Computed values

clean W(110) surface, reaction AlMe2(OiPr) → AlC4H10O* + CH3* (AlMe2(OiPr) = isopropoxodimethylaluminium) at a full inhibitor layer of bis(dimethylamino)dimethylsilane (bound by SiMe2(NMe2)2 → SiC4H12N* + C2H6N*; 1.3 per nm²), less one molecule per cell,, A = 1.48 nm² per cell
functional: r²SCAN+rVV10
reacting Al-C distance at the transition state: 2.42 Å
reacting Al-W distance at the transition state: 2.71 Å
reacting C-W distance at the transition state: 2.32 Å

clean Ru(0001) surface, reaction AlMe3 → AlMe2* + Me* (AlMe3 = trimethylaluminium) at a full inhibitor layer of butanethiol (bound by BuSH → C4H9S* + ½ H2; 5.7 per nm²), A = 1.57 nm² per cell
functional: r²SCAN+rVV10
remark: the inhibitors move aside, over an unknown barrier
reacting Al-C distance at the transition state: 2.53 Å
reacting Al-Ru distance at the transition state: 2.49 Å
reacting C-Ru distance at the transition state: 2.17 Å